r2SCAN meta-GGA gives Mo2NiP (C2/m) an elastic shear modulus of 100 GPa, a Young's modulus (Y) of 267 GPa, a Poisson ratio of 0.33, a ρ of 8.97 g cm⁻³, a modulus of hydrostatic compression of 264 GPa and a universal anisotropic index of 0.52.

r2SCAN meta-GGA gives YAg5Zn7 (Imm2) a zz component of the Y electric-field-gradient tensor in its principal axis system of -2.09 ×10²¹ V/m² and an electric field gradient asymmetry η at the yttrium nucleus of 0.15.

HSE06 hybrid DFT gives KMgPO4 (P2_1/c) a calculated energy band gap of 6.5 eV.

r2SCAN meta-GGA gives SrAu2Si2 (P4/nmm) an electronic DOS at the Fermi energy of 0.37 per eV per atom.